Computed values

| Crystal | Symmetry | Theory | Remark | EFS(H₂ dissociation, adjacent fragments, r²SCAN) [eV] |
|---|---|---|---|---|
| GaMg₂AgS₄(102) | #121 | r2SCAN | on (102), next to Mg and S | 0.75 |
| Al₂Ag₂TeS₃(101) | #5 | r2SCAN | on (101), next to Al and S | -0.38 |